Crystal  Symmetry  Method  Pitch length of the magnetic spiral calculated with the generalized Bloch theorem [Å]
MnN2Ti  P3m1  LDA+U, by the generalised Bloch theorem  5.0